Simulation summary

PBEsol run on Mo6CuAl intermetallic (space group No. 200) finished: G_VRH = 118.6 GPa, Hill-averaged Young's modulus = 306.9 GPa, c11 = 466.1 GPa, c12 = 139.3 GPa, c44 = 95.51 GPa, Voigt-Reuss-Hill Poisson ratio ν_VRH = 0.294
PET-MAD-S 1.6 (machine-learned potential) run on sodium copper gold carbide Na3Cu2AuC6 (space group No. 12) finished: G_VRH = 23.03 GPa, Hill-averaged Young's modulus = 59.58 GPa, highest zone-center phonon frequency of the computed cell = 1973 cm⁻¹, Voigt-Reuss-Hill Poisson ratio ν_VRH = 0.294, isotropic aggregate V_P = 4.602 km s⁻¹, polycrystalline shear wave velocity = 2.487 km s⁻¹
PBEsol run on OsGaIn intermetallic (space group No. 107) finished: G_VRH = 86.64 GPa, Hill-averaged Young's modulus = 219.6 GPa, c11 = 257.4 GPa, c12 = 144.2 GPa, c13 = 108.3 GPa, c33 = 201.6 GPa
PET-OMat-S (machine-learned potential) run on Ti2Pt2GeSi (space group R3m) finished: G_VRH = 62.95 GPa, Hill-averaged Young's modulus = 166.7 GPa, c11 = 254.1 GPa, c12 = 117.1 GPa, c13 = 103.2 GPa, c33 = 266.8 GPa
PBEsol run on Al6OsFe2Ti2Hf (space group No. 8) finished: G_VRH = 60.10 GPa, Hill-averaged Young's modulus = 160.8 GPa, highest zone-center phonon frequency of the computed cell = 426.6 cm⁻¹, enthalpy of mixing ΔH_mix from the Imm2 end members HfTi2Os3Al6 and HfTi2Fe3Al6 = -4.054 meV per atom, Voigt-Reuss-Hill Poisson ratio ν_VRH = 0.337, isotropic aggregate V_P = 5.791 km s⁻¹
PET-MAD-S 1.6 (machine-learned potential) run on CaMg5As4 (space group P-3m1) finished: G_VRH = 31.85 GPa, Hill-averaged Young's modulus = 79.93 GPa, c11 = 107.3 GPa, c12 = 41.62 GPa, c13 = 24.93 GPa, c33 = 94.75 GPa
SevenNet-0 (machine-learned potential) run on MgYScCo2 intermetallic (space group No. 119) finished: G_VRH = 24.79 GPa, Hill-averaged Young's modulus = 68.31 GPa, c11 = 111.3 GPa, c12 = 86.64 GPa, c13 = 73.71 GPa, c33 = 153.3 GPa
PBEsol run on BaSrCaF6 (space group Imm2) finished: G_VRH = 29.64 GPa, Hill-averaged Young's modulus = 78.14 GPa, highest zone-center phonon frequency of the computed cell = 343.9 cm⁻¹, enthalpy of mixing ΔH_mix from the Immm end members Ba2CaF6 and Sr2CaF6 = 8.291 meV per atom, Voigt-Reuss-Hill Poisson ratio ν_VRH = 0.318, isotropic aggregate V_P = 5.058 km s⁻¹
PET-OMAD-S+D3(BJ) (machine-learned potential) run on W2MoS3Se3 (space group Cm) finished: G_VRH = 49.34 GPa, Hill-averaged Young's modulus = 122.1 GPa, Voigt-Reuss-Hill Poisson ratio ν_VRH = 0.237
PET-OMAD-S (machine-learned potential) run on Au4Ca4As3P (space group No. 42) finished: G_VRH = 30.03 GPa, Hill-averaged Young's modulus = 78.67 GPa, highest zone-center phonon frequency of the computed cell = 320.3 cm⁻¹, enthalpy of mixing ΔH_mix from the P-6m2 end members CaAuAs and CaAuP = 0.074 meV per atom, Voigt-Reuss-Hill Poisson ratio ν_VRH = 0.310, isotropic aggregate V_P = 3.770 km s⁻¹
SevenNet-l3i5 (machine-learned potential) run on Y2ScRh3Ni3In3 (space group Imm2) finished: G_VRH = 27.29 GPa, Hill-averaged Young's modulus = 75.51 GPa, highest zone-center phonon frequency of the computed cell = 211.1 cm⁻¹, Voigt-Reuss-Hill Poisson ratio ν_VRH = 0.384, isotropic aggregate V_P = 4.173 km s⁻¹, polycrystalline shear wave velocity = 1.813 km s⁻¹
PBEsol run on scandium indium aluminum nitride Sc2InAlN4 (space group No. 12) finished: G_VRH = 129.0 GPa, Hill-averaged Young's modulus = 321.0 GPa, Voigt-Reuss-Hill Poisson ratio ν_VRH = 0.244, isotropic aggregate V_P = 8.303 km s⁻¹, polycrystalline shear wave velocity = 4.833 km s⁻¹
optPBE-vdW run on lanthanum scandium indium oxide LaScIn2O6 (space group No. 148) finished: G_VRH = 51.59 GPa, Hill-averaged Young's modulus = 135.0 GPa, c11 = 216.4 GPa, c12 = 91.44 GPa, c13 = 69.03 GPa
SevenNet-0 (machine-learned potential) run on ZnGaAl intermetallic (space group No. 216) finished: G_VRH = 11.79 GPa, Hill-averaged Young's modulus = 33.20 GPa, c11 = 68.28 GPa, c12 = 56.01 GPa, c44 = 18.23 GPa, Voigt-Reuss-Hill Poisson ratio ν_VRH = 0.408
PBEsol run on Al6PAs4Sb (space group No. 25) finished: G_VRH = 37.81 GPa, Hill-averaged Young's modulus = 96.27 GPa, Voigt-Reuss-Hill Poisson ratio ν_VRH = 0.273, Vickers hardness (empirical model) = 5.709 GPa, isotropic aggregate V_P = 5.782 km s⁻¹
MACE-MPA-0 (machine-learned potential) run on MgSiO3 (space group No. 72) finished: G_VRH = 35.84 GPa, Hill-averaged Young's modulus = 98.06 GPa, Voigt-Reuss-Hill Poisson ratio ν_VRH = 0.368, isotropic aggregate V_P = 8.613 km s⁻¹, polycrystalline shear wave velocity = 3.937 km s⁻¹, Θ_D (elastic) = 542.8 K; vs measured: MgSiO3 (bridgmanite, Pnma): transverse speed of sound 6.69 km/s; MgSiO3 (enstatite, Pbca): Poisson's ratio 0.22, Debye temperature 719 K; MgSiO3 (perovskite): shear modulus 175 GPa (aggregate average, Brillouin spectroscopy); MgSiO3 (perovskite, Pnma): longitudinal speed of sound 11.1 km/s (298 K); MgSiO3 (phase not stated): Young's modulus 90 GPa (ceramic)
N12 run on In4NP2Bi (space group No. 25) finished: G_VRH = 17.90 GPa, Hill-averaged Young's modulus = 48.96 GPa, Voigt-Reuss-Hill Poisson ratio ν_VRH = 0.368, isotropic aggregate V_P = 3.727 km s⁻¹, polycrystalline shear wave velocity = 1.704 km s⁻¹, Θ_D (elastic) = 195.4 K
MACE-MPA-0 (machine-learned potential) run on magnesium iridium silver germanide Mg4IrAgGe2 (space group No. 187) finished: G_VRH = 32.94 GPa, Hill-averaged Young's modulus = 85.83 GPa, c11 = 131.2 GPa, c12 = 83.95 GPa, c13 = 25.64 GPa, c33 = 130.0 GPa
rVV10 run on molybdenum zirconium tin selenide MoZrSnSe6 (space group No. 146) finished: G_VRH = 16.09 GPa, Hill-averaged Young's modulus = 41.15 GPa, c11 = 71.81 GPa, c12 = 25.30 GPa, c13 = 14.87 GPa, c33 = 40.08 GPa
PET-MAD-S 1.6+D3(BJ) (machine-learned potential) run on gallium aluminum arsenide Ga2AlAs3 (space group No. 21) finished: G_VRH = 40.48 GPa, Hill-averaged Young's modulus = 101.5 GPa, Voigt-Reuss-Hill Poisson ratio ν_VRH = 0.254, Vickers hardness (empirical model) = 6.113 GPa, isotropic aggregate V_P = 5.047 km s⁻¹, polycrystalline shear wave velocity = 2.900 km s⁻¹
Stillinger-Weber (force field) run on Zn4CdTe4S (space group No. 82) finished: G_VRH = 26.97 GPa, Hill-averaged Young's modulus = 71.48 GPa, c11 = 103.5 GPa, c12 = 51.35 GPa, c13 = 52.92 GPa, c33 = 92.25 GPa
LDA run on magnesium zinc oxide MgZnO2 (space group No. 115) finished: G_VRH = 44.76 GPa, Hill-averaged Young's modulus = 121.7 GPa, c11 = 232.3 GPa, c12 = 79.48 GPa, c13 = 130.4 GPa
PBEsol run on rubidium sodium lithium telluride Rb2NaLiTe2 (space group No. 115) finished: G_VRH = 9.48 GPa, Hill-averaged Young's modulus = 24.30 GPa, c11 = 33.47 GPa, c12 = 9.00 GPa, c13 = 13.74 GPa
PBEsol run on ZnSiO3 (space group No. 38) finished: G_VRH = 43.79 GPa, Hill-averaged Young's modulus = 115.9 GPa, Voigt-Reuss-Hill Poisson ratio ν_VRH = 0.323, isotropic aggregate V_P = 6.810 km s⁻¹, polycrystalline shear wave velocity = 3.482 km s⁻¹